PBE force theorem predicts that Co6Ni in R-3, No. 148 (transition: Curie) has a Curie–Weiss temperature from the magnetic force theorem of 1593 K, a spin-wave bandwidth (magnetic force theorem) of 618 meV and a spin-wave stiffness constant (magnetic force theorem) of 650 meV Å².